1. dimerized Si(100)-(2×1), θ(H) = 1 ML, one H on every dimer atom, reaction Si-H* + Sb(OEt)3 → Si-Sb(OEt)2* + EtOH (ligand exchange on a hydrogen-ended surface), 1.18 nm² cell: r2SCAN+rVV10 d(Sb-Si) of the new bond, product 2.62 angstrom